Calculated properties

harmonic transition-state theory on RPBE//rev-vdW-DF2 gives the reaction Ti(C2H4)F3* → TiF3* + C2H4* on Al-terminated γ-TiAl(110) a log10 of the forward rate constant in s⁻¹ (200 °C) of 4.4, a log10 of the forward rate constant in s⁻¹ (300 °C) of 6.0 and a log10 of the forward rate constant in s⁻¹ (400 °C) of 7.1. harmonic transition-state theory on r2SCAN+rVV10//rev-vdW-DF2 predicts that the ring-opening step cyclo[C(C)CCHCHCH]* -> CCHCHCHCC* on the Ir(211) surface (remark: the same calculation in rev-vdW-DF2 missed its lab check on barriers) has a log10 of the forward rate constant in s⁻¹ (200 °C) of 1.1, a log10 of the forward rate constant in s⁻¹ (300 °C) of 3.3, a log10 of the forward rate constant in s⁻¹ (400 °C) of 4.9 and a log10 of the backward rate constant in s⁻¹ (300 °C) of 3.0. harmonic transition-state theory on rev-vdW-DF2 predicts that the reaction TaH3(Cp)* → TaH3* + (Cp)* on Si-terminated TaSi2(10-12) (remark: this method missed its lab check on barriers; the surface itself rearranges; a much lower path may exist; DFT didn't follow the whole path) has a log10 of the forward rate constant in s⁻¹ (200 °C) of -13.4, a log10 of the forward rate constant in s⁻¹ (300 °C) of -8.9, a log10 of the forward rate constant in s⁻¹ (400 °C) of -5.7 and a log10 of the backward rate constant in s⁻¹ (300 °C, per site at unit coverages) of 2.9. harmonic transition-state theory on rev-vdW-DF2 gives the dissociation of adsorbed CCHCHCHC(C)CHC into adsorbed CCHC(C)CHCHCC and H on CO-precovered Ru(0001) (3.9 CO per nm²) (in-plane cell area 1.02 nm²) (remark: this method missed its lab check on clean surfaces' barriers; the barrier may be too high, as the path starts above the reactants' lowest state) a log10 of the forward rate constant in s⁻¹ (200 °C) of -1.7, a log10 of the forward rate constant in s⁻¹ (300 °C) of 1.0, a log10 of the forward rate constant in s⁻¹ (400 °C) of 2.9 and a log10 of the backward rate constant in s⁻¹ (300 °C, per site at unit coverages) of 4.4. harmonic transition-state theory on RPBE//rev-vdW-DF2 predicts that the elementary step cyclo[C(O)CH2CHCHCHCHCH2CH]* → cyclo[C(O)CH2CHCHCHCHCHCH]* + H* on the Cu(111) surface has a log10 of the forward rate constant in s⁻¹ (200 °C) of 4.2, a log10 of the forward rate constant in s⁻¹ (300 °C) of 5.8, a log10 of the forward rate constant in s⁻¹ (400 °C) of 7.0 and a log10 of the backward rate constant in s⁻¹ (300 °C, per site at unit coverages) of 6.0. harmonic transition-state theory on rev-vdW-DF2 predicts that the reaction Al(N(CH3)2)(C2H5)* → Al(C2H5)* + N(CH3)2* on Al-terminated Al3Ta(110) (remark: this method missed its lab check on barriers) has a log10 of the forward rate constant in s⁻¹ (200 °C) of 3.7, a log10 of the forward rate constant in s⁻¹ (300 °C) of 5.5, a log10 of the forward rate constant in s⁻¹ (400 °C) of 6.7 and a log10 of the backward rate constant in s⁻¹ (300 °C, per site at unit coverages) of 9.5. harmonic transition-state theory on RPBE//rev-vdW-DF2 gives the reaction SiBr* + H* → HBr* + Si* on Si-terminated NbSi2(10-12) (remark: the saddle has no imaginary mode on a rigid slab) a log10 of the forward rate constant in s⁻¹ (200 °C, per site at unit coverages) of -6.0, a log10 of the forward rate constant in s⁻¹ (300 °C, per site at unit coverages) of -2.7, a log10 of the forward rate constant in s⁻¹ (400 °C, per site at unit coverages) of -0.4 and a log10 of the backward rate constant in s⁻¹ (300 °C, per site at unit coverages) of 8.8. harmonic transition-state theory on rev-vdW-DF2 gives the reaction cyclo[C(CHCH2)CHCHCHCH]* → cyclo[C(CHCH)CHCHCHCH]* + H* on Al/Co-terminated CoAl(110) (remark: this method missed its lab check on barriers) a log10 of the forward rate constant in s⁻¹ (200 °C) of 11.1, a log10 of the forward rate constant in s⁻¹ (300 °C) of 11.5, a log10 of the forward rate constant in s⁻¹ (400 °C) of 11.8 and a log10 of the backward rate constant in s⁻¹ (300 °C, per site at unit coverages) of 8.0. harmonic transition-state theory on r2SCAN+rVV10//rev-vdW-DF2 gives CH3CCCCH3* → CH3CC* + CH3C* on Al-terminated RuAl(100) (remark: the same calculation in rev-vdW-DF2 missed its lab check on barriers; the saddle has no imaginary mode on a rigid slab) a log10 of the forward rate constant in s⁻¹ (200 °C) of -0.1, a log10 of the forward rate constant in s⁻¹ (300 °C) of 2.1, a log10 of the forward rate constant in s⁻¹ (400 °C) of 3.7 and a log10 of the backward rate constant in s⁻¹ (300 °C, per site at unit coverages) of 11.9. harmonic transition-state theory on r2SCAN+rVV10//rev-vdW-DF2 gives the decomposition of SiClI2* into SiI2* and Cl* over Si/Ti-terminated TiSi2(131) in the C54 phase (lattice constants ordered a < b < c) (remark: the same calculation in rev-vdW-DF2 missed its lab check on barriers; no saddle, and the path may rise further) a log10 of the forward rate constant in s⁻¹ (200 °C) of 11.2, a log10 of the forward rate constant in s⁻¹ (300 °C) of 11.4, a log10 of the forward rate constant in s⁻¹ (400 °C) of 11.5 and a log10 of the backward rate constant in s⁻¹ (300 °C, per site at unit coverages) of 7.5. harmonic transition-state theory on optB88-vdW//rev-vdW-DF2 predicts that RhH(PF3)2* → RhH(PF3)* + PF3* on Si-terminated RhSi(011) (MnP type, lattice parameters b < a < c) (remark: the same calculation in rev-vdW-DF2 missed its lab check on barriers) has a log10 of the forward rate constant in s⁻¹ (200 °C) of -0.1, a log10 of the forward rate constant in s⁻¹ (300 °C) of 2.2, a log10 of the forward rate constant in s⁻¹ (400 °C) of 3.8 and a log10 of the backward rate constant in s⁻¹ (300 °C, per site at unit coverages) of 4.4. harmonic transition-state theory on r2SCAN+rVV10//rev-vdW-DF2 predicts that the reaction MoCl2* → MoCl* + Cl* on Mo/N-terminated β-Mo2N(001) (remark: the same calculation in rev-vdW-DF2 missed its lab check on barriers) has a log10 of the forward rate constant in s⁻¹ (200 °C) of 6.9, a log10 of the forward rate constant in s⁻¹ (300 °C) of 8.0, a log10 of the forward rate constant in s⁻¹ (400 °C) of 8.8 and a log10 of the backward rate constant in s⁻¹ (300 °C, per site at unit coverages) of 10.0. harmonic transition-state theory on RPBE//rev-vdW-DF2 gives the transfer of SiI from adsorbed cyclo[C(CH2CH3)(SiI)CHCHCHCH] to the Si-terminated (111) face of NiSi2 to leave an adsorbed EtCp ligand a log10 of the forward rate constant in s⁻¹ (200 °C) of 8.5, a log10 of the forward rate constant in s⁻¹ (300 °C) of 9.5, a log10 of the forward rate constant in s⁻¹ (400 °C) of 10.1 and a log10 of the backward rate constant in s⁻¹ (300 °C, per site at unit coverages) of 6.3. harmonic transition-state theory on optB88-vdW//rev-vdW-DF2 gives CHCC* → CCC* + H* on Mo(111) (remark: the same calculation in rev-vdW-DF2 missed its lab check on barriers) a log10 of the forward rate constant in s⁻¹ (200 °C) of -0.1, a log10 of the forward rate constant in s⁻¹ (300 °C) of 2.2, a log10 of the forward rate constant in s⁻¹ (400 °C) of 3.7 and a log10 of the backward rate constant in s⁻¹ (300 °C, per site at unit coverages) of 6.0. harmonic transition-state theory on r2SCAN+rVV10//rev-vdW-DF2 gives AlH2Cl(a) → AlHCl(a) + H(a) on IrAl(110)-Al/Ir (remark: the same calculation in rev-vdW-DF2 missed its lab check on barriers; a bond is so stretched that an adsorbate may be little more than its pieces) a log10 of the forward rate constant in s⁻¹ (200 °C) of 13.0, a log10 of the forward rate constant in s⁻¹ (300 °C) of 13.1, a log10 of the forward rate constant in s⁻¹ (400 °C) of 13.1 and a log10 of the backward rate constant in s⁻¹ (300 °C, per site at unit coverages) of 10.5. harmonic transition-state theory on rev-vdW-DF2 gives the surface step CH2CO* + O* → CHCO* + OH* on the (111) face of rhodium (remark: this method missed its lab check on barriers; a lower path, on which other bonds change too, may exist) a log10 of the forward rate constant in s⁻¹ (200 °C, per site at unit coverages) of 0.5, a log10 of the forward rate constant in s⁻¹ (300 °C, per site at unit coverages) of 2.8, a log10 of the forward rate constant in s⁻¹ (400 °C, per site at unit coverages) of 4.5 and a log10 of the backward rate constant in s⁻¹ (300 °C, per site at unit coverages) of 2.6. harmonic transition-state theory on RPBE//rev-vdW-DF2 predicts that Al(CH3)I2* → AlI2* + CH3* on Al/Sc-terminated Al3Sc(111) has a log10 of the forward rate constant in s⁻¹ (200 °C) of 0.7, a log10 of the forward rate constant in s⁻¹ (300 °C) of 2.7, a log10 of the forward rate constant in s⁻¹ (400 °C) of 4.0, a log10 of the backward rate constant in s⁻¹ (300 °C, per site at unit coverages) of 7.7 and a log10 of the reaction probability per collision from the gas (300 °C) of -5.3. harmonic transition-state theory on rev-vdW-DF2 gives CH2CC(a) → CHCC(a) + H(a) on NiAl(110)-Al/Ni (remark: this method missed its lab check on barriers) a log10 of the forward rate constant in s⁻¹ (200 °C) of 0.9, a log10 of the forward rate constant in s⁻¹ (300 °C) of 3.1, a log10 of the forward rate constant in s⁻¹ (400 °C) of 4.6 and a log10 of the backward rate constant in s⁻¹ (300 °C, per site at unit coverages) of 5.6. harmonic transition-state theory on RPBE//rev-vdW-DF2 predicts that the reaction WO(OH)* → WO2* + H* on W(110) has a log10 of the forward rate constant in s⁻¹ (200 °C) of 7.3, a log10 of the forward rate constant in s⁻¹ (300 °C) of 8.3, a log10 of the forward rate constant in s⁻¹ (400 °C) of 9.1 and a log10 of the backward rate constant in s⁻¹ (300 °C, per site at unit coverages) of 1.3. harmonic transition-state theory on rev-vdW-DF2 gives Rh(CH3)Cl2* → RhCl2* + CH3* on Al/Rh-terminated RhAl(110) (remark: this method missed its lab check on barriers) a log10 of the forward rate constant in s⁻¹ (200 °C) of 5.8, a log10 of the forward rate constant in s⁻¹ (300 °C) of 6.9, a log10 of the forward rate constant in s⁻¹ (400 °C) of 7.7 and a log10 of the backward rate constant in s⁻¹ (300 °C, per site at unit coverages) of 4.7. harmonic transition-state theory on RPBE//rev-vdW-DF2 gives the dissociation of adsorbed Ta(HF)NF to adsorbed TaNF and HF on N-terminated ε-TaN(10-11) (remark: freeing the products takes more than this barrier; a reactant or product has no intact minimum) a log10 of the forward rate constant in s⁻¹ (200 °C) of 10.7, a log10 of the forward rate constant in s⁻¹ (300 °C) of 11.2 and a log10 of the forward rate constant in s⁻¹ (400 °C) of 11.5. harmonic transition-state theory on RPBE//rev-vdW-DF2 gives the reaction HCO* → CO* + H* on N/Ti-terminated TiN(100) a log10 of the forward rate constant in s⁻¹ (200 °C) of 12.1, a log10 of the forward rate constant in s⁻¹ (300 °C) of 12.5, a log10 of the forward rate constant in s⁻¹ (400 °C) of 12.8 and a log10 of the backward rate constant in s⁻¹ (300 °C, per site at unit coverages) of 10.0. harmonic transition-state theory on r2SCAN+rVV10//rev-vdW-DF2 gives the Langmuir–Hinshelwood step AlH2* + Ti(N(CH3)2)2Cl2* → AlH2Cl* + Ti(N(CH3)2)2Cl* on the Al-terminated Al3Ti(110) facet (remark: the same calculation in rev-vdW-DF2 missed its lab check on barriers) a log10 of the forward rate constant in s⁻¹ (200 °C, per site at unit coverages) of 7.5, a log10 of the forward rate constant in s⁻¹ (300 °C, per site at unit coverages) of 8.4, a log10 of the forward rate constant in s⁻¹ (400 °C, per site at unit coverages) of 9.1 and a log10 of the backward rate constant in s⁻¹ (300 °C, per site at unit coverages) of 5.2. harmonic transition-state theory on optB88-vdW//rev-vdW-DF2 predicts that dissociation of adsorbed SiHF into SiH* and F* on Si-terminated t-WSi2(112) (tetragonal) (remark: the same calculation in rev-vdW-DF2 missed its lab check on barriers; the surface itself rearranges) has a log10 of the forward rate constant in s⁻¹ (200 °C) of 5.2, a log10 of the forward rate constant in s⁻¹ (300 °C) of 6.5, a log10 of the forward rate constant in s⁻¹ (400 °C) of 7.4 and a log10 of the backward rate constant in s⁻¹ (300 °C, per site at unit coverages) of 3.8.